Compound	System	Functional	Remark	Log10 of the rate constant of crossing the barrier in s⁻¹ (from the adsorbed state, 300 °C)	Log10 of the rate constant of crossing the barrier in s⁻¹ (from the adsorbed state, 400 °C)
a-SiO2 surface with an areal OH density of 4.1 × 10¹⁴ cm⁻²	reaction (O)2Sn(NMe2)2* + H2O → (O)2Sn(NMe2)(OH)* + HNMe2 (co-reactant's ligand exchange; following O-H* + Sn(NMe2)4 → O-Sn(NMe2)3* + HNMe2 and then O-H* + O-Sn(NMe2)3* → (O)2Sn(NMe2)2* + HNMe2; the grafted Sn is bonded to two O of the surface), lateral cell size 1.45 nm²	transition-state theory on HSE06-D3(BJ)//r2SCAN+rVV10	r2SCAN+rVV10 missed its lab check on barriers; one patch of a glass that a learned potential made; the products lie above the transition state	8.8	9.3